Simulation summary

quartz (SiO2) (#154), H(i)–V(Si) center, q = +1, S = 1, approximate C1 symmetry | r2SCAN on HSE06 geometries | total spin-up minus spin-down population of the H atoms: 0.00 electrons | total spin-up minus spin-down population of the O atoms: 2.00 electrons | total spin-up minus spin-down population of the Si atoms: 0.00 electrons
sinoite (Si2N2O), H(i)–N(O) center, charge state +1, total spin 1/2, point group approx. Cs | HSE | total spin-up minus spin-down population of the H atoms: 0.03 electrons | total spin-up minus spin-down population of the N atoms: 0.98 electrons | total spin-up minus spin-down population of the O atoms: 0.02 electrons | total spin-up minus spin-down population of the Si atoms: -0.03 electrons
β-Si3N4, H(i)–Mg(Si) center, charge state 0, total spin 1/2, point group approx. Cs | HSE | total spin-up minus spin-down population of the H atoms: 0.00 electrons | total spin-up minus spin-down population of the Mg atoms: 0.00 electrons | total spin-up minus spin-down population of the N atoms: 1.00 electrons | total spin-up minus spin-down population of the Si atoms: 0.01 electrons
monoclinic HfO2 (#14), H(i)–La(Hf) center, charge state -1, total spin 1/2, approximate point group C1 | PBEsol on HSE06 geometries (remark: this charge is never the stable one) | total spin-up minus spin-down population of the H atoms: 0.01 electrons | total spin-up minus spin-down population of the Hf atoms: 0.62 electrons | total spin-up minus spin-down population of the La atoms: 0.01 electrons | total spin-up minus spin-down population of the O atoms: 0.36 electrons
Si, H(i)–Zn(Si) center, charge state 0, total spin 1/2, approximate point group C1 | PBEsol on HSE06 geometries (remark: probably depends on the cell's size) | total spin-up minus spin-down population of the H atoms: 0.01 electrons | total spin-up minus spin-down population of the Si atoms: 0.92 electrons | total spin-up minus spin-down population of the Zn atoms: 0.07 electrons